Crystal	Symmetry	Theory	Energy relative to the composition-weighted average of SrPdSb and SrPdAs in their P63/mmc forms [meV/atom]
AsPd4Sb3Sr4	Imm2, orthorhombic	hybrid DFT (HSE06)	8.094